DFT results

formula, space group, system, functional, remark, result
(0001) hexagonal Ba3 N3 Ru1 surface, "P63/m, no. 176", t_film = 5.5 Å, HSE06, -, work function φ 2.28 eV
orthorhombic Ag1 Au1 K2 S2, "Amm2, no. 38", -, LDA, doubtful, V/N 23.1 Å3/atom
monoclinic Pb1 S2 Sn1, "P21/c, no. 14", "atomically thin sheet, 1 monolayer", MACE-MPA-0 (machine-learned potential), doubtful: it includes the strain energy of another functional's geometry, formation energy -0.45 eV/atom
tetragonal Co1 Ge1 Ir1 Ti1, "I-4m2, no. 119", -, r2SCAN, -, a-axis lattice constant 3.873 Å; lattice parameter c 7.090 Å; calculated density 11.61 g cm⁻³; ⟨d_NN⟩ 2.625 Å; shortest interatomic distance d_min 2.625 Å